Calculated properties

According to r2SCAN+rVV10, a loss peak (mostly the O-H stretch of OH bonded to Hf and Si) in the infrared difference spectrum (after less before, reacting groups only, field normal to the surface, 20 cm-1 line width) of the step O-HfCl2(OH)* + H2O → O-HfCl(OH)2* + HCl (earlier: HfCl4 binds at O-H and loses Cl as HCl, then H2O replaces the grafted group's Cl with OH, releasing HCl) on SiO2(101) (α-cristobalite, 4.9 single silanols/nm²) (A_cell = 1.6 nm²) (remark: such values missed their lab check in r2SCAN+rVV10; the product may have lower forms) has a vibrational frequency in the harmonic approximation of 3696 cm-1.